| formula | system | method | remark | Bader charge of W (ground state) [e] | Bader charge of W (with the core hole, counting its charge) [e] |
|---|---|---|---|---|---|
| bare W(110) slab | surface W atom (bonded to H and 10 W; level with the adsorbate-free surface's top heavy atom; one of 2 alike) beside the adsorbed product of the step NMe2* → MeN=CH2* + H* (earlier: NMe2 is adsorbed alone), θ = 0.88 nm⁻² | r2SCAN on r2SCAN+rVV10 geometries | the product may have lower forms | 0.11 | -0.48 |